Computed values

1. an isolated pair of neutral Cr and Se atoms, lowest electronic state found, classical scattering by the repulsive part of the potential, Se striking Cr at rest, by laboratory energy: scalar-relativistic r²SCAN (remark: not checked against measurements) nuclear stopping cross section at 252 eV 460 eV Å², nuclear stopping cross section at 756 eV 851 eV Å², nuclear stopping cross section at 2519 eV 1450 eV Å², nuclear stopping cross section at 7556 eV 2170 eV Å²
2. an isolated pair of neutral Ga and Y atoms, lowest electronic state found, classical scattering by the repulsive part of the potential, Ga striking Y at rest, by laboratory energy: scalar-relativistic r²SCAN (remark: not checked against measurements) nuclear stopping cross section at 178 eV 375 eV Å², nuclear stopping cross section at 535 eV 684 eV Å², nuclear stopping cross section at 1784 eV 1240 eV Å², nuclear stopping cross section at 5353 eV 1980 eV Å²
3. isolated Cu⁰–As⁰ atom pair, lab energies for As on stationary Cu, classical scattering off the repulsive wall of the lowest electronic state found: scalar-relativistic r²SCAN (remark: not checked against measurements) nuclear stopping cross section at 218 eV 388 eV Å², nuclear stopping cross section at 654 eV 750 eV Å², nuclear stopping cross section at 2179 eV 1370 eV Å², nuclear stopping cross section at 6537 eV 2100 eV Å²
4. isolated P⁰–Tc⁰ atom pair, lab energies for Tc on stationary P, classical scattering off the repulsive wall of the lowest electronic state found: scalar-relativistic r²SCAN (remark: not checked against measurements) nuclear stopping cross section at 416 eV 561 eV Å², nuclear stopping cross section at 1248 eV 1050 eV Å², nuclear stopping cross section at 4161 eV 1750 eV Å², nuclear stopping cross section at 12483 eV 2530 eV Å²
5. isolated He⁰–Cr⁰ atom pair, lab energies for Cr on stationary He, classical scattering off the repulsive wall of the lowest electronic state found: scalar-relativistic r²SCAN (remark: not checked against measurements) nuclear stopping cross section at 1399 eV 228 eV Å², nuclear stopping cross section at 4197 eV 318 eV Å², nuclear stopping cross section at 13991 eV 408 eV Å², nuclear stopping cross section at 41972 eV 402 eV Å²
6. isolated N⁰–Mo⁰ atom pair, lab energies for Mo on stationary N, classical scattering off the repulsive wall of the lowest electronic state found: scalar-relativistic r²SCAN (remark: not checked against measurements) nuclear stopping cross section at 785 eV 425 eV Å², nuclear stopping cross section at 2355 eV 795 eV Å², nuclear stopping cross section at 7850 eV 1290 eV Å², nuclear stopping cross section at 23550 eV 1720 eV Å²
7. an isolated pair of neutral Zr and Sn atoms, lowest electronic state found, classical scattering by the repulsive part of the potential, Zr striking Sn at rest, by laboratory energy: scalar-relativistic r²SCAN (remark: not checked against measurements) nuclear stopping cross section at 177 eV 466 eV Å², nuclear stopping cross section at 531 eV 869 eV Å², nuclear stopping cross section at 1768 eV 1610 eV Å², nuclear stopping cross section at 5305 eV 2590 eV Å²
8. isolated Mn⁰–Mo⁰ atom pair, lab energies for Mo on stationary Mn, classical scattering off the repulsive wall of the lowest electronic state found: scalar-relativistic r²SCAN (remark: not checked against measurements) nuclear stopping cross section at 275 eV 446 eV Å², nuclear stopping cross section at 824 eV 882 eV Å², nuclear stopping cross section at 2747 eV 1710 eV Å², nuclear stopping cross section at 8240 eV 2690 eV Å²
9. an isolated pair of neutral C and Os atoms, lowest electronic state found, classical scattering by the repulsive part of the potential, Os striking C at rest, by laboratory energy: scalar-relativistic r²SCAN (remark: not checked against measurements) nuclear stopping cross section at 1684 eV 479 eV Å², nuclear stopping cross section at 5051 eV 896 eV Å², nuclear stopping cross section at 16838 eV 1510 eV Å², nuclear stopping cross section at 50514 eV 2120 eV Å²
10. isolated Cu⁰–Pd⁰ atom pair, lab energies for Pd on stationary Cu, classical scattering off the repulsive wall of the lowest electronic state found: scalar-relativistic r²SCAN (remark: not checked against measurements) nuclear stopping cross section at 267 eV 510 eV Å², nuclear stopping cross section at 802 eV 970 eV Å², nuclear stopping cross section at 2675 eV 1780 eV Å², nuclear stopping cross section at 8024 eV 2930 eV Å²
11. an isolated pair of neutral O and Cs atoms, lowest electronic state found, classical scattering by the repulsive part of the potential, Cs striking O at rest, by laboratory energy: scalar-relativistic r²SCAN (remark: not checked against measurements) nuclear stopping cross section at 931 eV 565 eV Å², nuclear stopping cross section at 2792 eV 1040 eV Å², nuclear stopping cross section at 9307 eV 1670 eV Å², nuclear stopping cross section at 27921 eV 2290 eV Å²
12. isolated Nb⁰–W⁰ atom pair, lab energies for Nb on stationary W, classical scattering off the repulsive wall of the lowest electronic state found: scalar-relativistic r²SCAN (remark: not checked against measurements) nuclear stopping cross section at 151 eV 312 eV Å², nuclear stopping cross section at 452 eV 641 eV Å², nuclear stopping cross section at 1505 eV 1270 eV Å², nuclear stopping cross section at 4516 eV 2130 eV Å²
13. isolated Sn⁰–Hg⁰ atom pair, lab energies for Hg on stationary Sn, classical scattering off the repulsive wall of the lowest electronic state found: scalar-relativistic r²SCAN (remark: not checked against measurements) nuclear stopping cross section at 269 eV 735 eV Å², nuclear stopping cross section at 807 eV 1460 eV Å², nuclear stopping cross section at 2690 eV 2800 eV Å², nuclear stopping cross section at 8069 eV 4730 eV Å²
14. isolated He⁰–Zr⁰ atom pair, lab energies for He on stationary Zr, classical scattering off the repulsive wall of the lowest electronic state found: scalar-relativistic r²SCAN (remark: not checked against measurements) nuclear stopping cross section at 104 eV 13.9 eV Å², nuclear stopping cross section at 313 eV 20.6 eV Å², nuclear stopping cross section at 1044 eV 26.4 eV Å², nuclear stopping cross section at 3132 eV 27.1 eV Å²
15. an isolated pair of neutral Sn and I atoms, lowest electronic state found, classical scattering by the repulsive part of the potential, Sn striking I at rest, by laboratory energy: scalar-relativistic r²SCAN (remark: not checked against measurements) nuclear stopping cross section at 194 eV 563 eV Å², nuclear stopping cross section at 581 eV 1080 eV Å², nuclear stopping cross section at 1935 eV 2050 eV Å², nuclear stopping cross section at 5806 eV 3280 eV Å²
16. an isolated pair of neutral Re and Hg atoms, lowest electronic state found, classical scattering by the repulsive part of the potential, Re striking Hg at rest, by laboratory energy: scalar-relativistic r²SCAN (remark: not checked against measurements) nuclear stopping cross section at 193 eV 558 eV Å², nuclear stopping cross section at 578 eV 1100 eV Å², nuclear stopping cross section at 1928 eV 2180 eV Å², nuclear stopping cross section at 5785 eV 3840 eV Å²
17. isolated O⁰–Hg⁰ atom pair, lab energies for O on stationary Hg, classical scattering off the repulsive wall of the lowest electronic state found: scalar-relativistic r²SCAN (remark: not checked against measurements) nuclear stopping cross section at 108 eV 46.1 eV Å², nuclear stopping cross section at 324 eV 84.5 eV Å², nuclear stopping cross section at 1080 eV 146 eV Å², nuclear stopping cross section at 3239 eV 213 eV Å²
18. isolated As⁰–Hf⁰ atom pair, lab energies for As on stationary Hf, classical scattering off the repulsive wall of the lowest electronic state found: scalar-relativistic r²SCAN (remark: not checked against measurements) nuclear stopping cross section at 142 eV 275 eV Å², nuclear stopping cross section at 426 eV 527 eV Å², nuclear stopping cross section at 1420 eV 991 eV Å², nuclear stopping cross section at 4259 eV 1670 eV Å²
19. an isolated pair of neutral Zn and Pb atoms, lowest electronic state found, classical scattering by the repulsive part of the potential, Zn striking Pb at rest, by laboratory energy: scalar-relativistic r²SCAN (remark: not checked against measurements) nuclear stopping cross section at 132 eV 231 eV Å², nuclear stopping cross section at 395 eV 450 eV Å², nuclear stopping cross section at 1316 eV 844 eV Å², nuclear stopping cross section at 3947 eV 1400 eV Å²
20. isolated F⁰–La⁰ atom pair, lab energies for F on stationary La, classical scattering off the repulsive wall of the lowest electronic state found: scalar-relativistic r²SCAN (remark: not checked against measurements) nuclear stopping cross section at 114 eV 74.8 eV Å², nuclear stopping cross section at 341 eV 143 eV Å², nuclear stopping cross section at 1137 eV 239 eV Å²
21. isolated Ti⁰–I⁰ atom pair, lab energies for I on stationary Ti, classical scattering off the repulsive wall of the lowest electronic state found: scalar-relativistic r²SCAN (remark: not checked against measurements) nuclear stopping cross section at 365 eV 704 eV Å², nuclear stopping cross section at 1095 eV 1280 eV Å², nuclear stopping cross section at 3651 eV 2150 eV Å², nuclear stopping cross section at 10954 eV 3290 eV Å²
22. isolated H⁰–O⁰ atom pair, lab energies for H on stationary O, classical scattering off the repulsive wall of the lowest electronic state found: scalar-relativistic r²SCAN (remark: not checked against measurements) nuclear stopping cross section at 106 eV 4.42 eV Å², nuclear stopping cross section at 319 eV 5.37 eV Å², nuclear stopping cross section at 1063 eV 4.52 eV Å²
23. isolated Y⁰–Ag⁰ atom pair, lab energies for Ag on stationary Y, classical scattering off the repulsive wall of the lowest electronic state found: scalar-relativistic r²SCAN (remark: not checked against measurements) nuclear stopping cross section at 221 eV 525 eV Å², nuclear stopping cross section at 664 eV 1010 eV Å², nuclear stopping cross section at 2213 eV 1950 eV Å², nuclear stopping cross section at 6640 eV 3100 eV Å²
24. isolated Ru⁰–Sn⁰ atom pair, lab energies for Ru on stationary Sn, classical scattering off the repulsive wall of the lowest electronic state found: scalar-relativistic r²SCAN (remark: not checked against measurements) nuclear stopping cross section at 185 eV 485 eV Å², nuclear stopping cross section at 555 eV 935 eV Å², nuclear stopping cross section at 1851 eV 1740 eV Å², nuclear stopping cross section at 5554 eV 2870 eV Å²